First-principles data

Q: What does HSE06-D3//r2SCAN+rVV10 give for (2,4-dimethylpentadienyl)(ethylcyclopentadienyl)ruthenium adsorbed on amorphous SiO2 with 4.1 F per nm² (coverage 0.69 per nm², intact) (remark: not checked against measurements; one small patch, and a learned potential made the glass; the surface is metastable, as it has a lower form)?
A: The Ead (negative values indicate attraction to the surface) is -0.86 eV.